Calculated properties

A neutral Al vacancy in Li2PdAl (space group F-43m) (simulation box of 64 atoms) was studied in PBEsol, where its near-Fermi-level density of states (DOS, window half-width ≈ 0.4 eV) equals 0.374 states/eV per atom.